formula  symmetry  system  theory  result
FeLiNbSn  F-43m  -  LDA  hole mass (harmonic mean over directions) 0.918 m_e
AsGeMgSb  I212121  3:3 superlattice  HSE06  calculated band gap 1.1 eV